DFT results

crystal & space group & system & method & remark & theoretical band gap [eV] & experiment \\
\hline
ZrS$_{3}$ & P2$_{1}$/m, No. 11 & -1% biaxial strain in the (001) plane & HSE06@PBE & - & 2.0 & unstrained ZrS3 (ZrSe3 type, P21/m): optical gap = 2.2 eV (optical absorption) \\
NiIrRu & I4mm, No. 107 & on the lattice of RuCoNi & DFT (PBEsol) & - & 0.0 & - \\
HfGeSi$_{2}$O$_{8}$ & I-4m2, No. 119 & -1.6% biaxial strain in the (001) plane & BLYP & - & 1.2 & - \\
TlGeBrI2 & Cm & - & WC & - & 0.8 & - \\
InGa$_{5}$P$_{6}$ & P3m1, No. 156 & on the lattice of Ga5InAs6 & r2SCAN0 & - & 2.2 & - \\
half-Heusler SnAuMg & F-43m, No. 216 & +2.4% uniaxial strain along [110], other dimensions held & PBE+D3 & - & 0.0 & - \\
ZrAl$_{2}$SrO$_{6}$ & R32, No. 155 & - & DFT (PBE) & - & 3.5 & - \\
Cu2Sc3GaO8 & R-3m & - & DFT (PBE) & - & 0.0 & - \\
Sn$_{2}$Ba$_{3}$ & P4$_{3}$2$_{1}$2, No. 96 & +0.5% uniaxial strain along [001] & PBE0@PBE & doubtful: the k-points may have missed a band edge, or a crossing of bands & 1.5 & - \\
InCuSiO$_{4}$ & I2$_{1}$2$_{1}$2$_{1}$, No. 24 & at 3 GPa & DFT-LDA & - & 0.0 & - \\
AlBP2 & P-6m2 & - & HSE06@PBE & - & 1.4 & - \\
Hf$_{2}$PbSrO$_{6}$ & Pmm2, No. 25 & - & DFT (PBE) & - & 3.3 & - \\